Calculated properties

formula  symmetry  system  functional  remark  density of states N(E) averaged over approximately EF ± 0.2 eV [states/eV per atom]
PtAu  P-6m2  (11-20) surface, 9.7 Å film  LDA  doubtful  0.622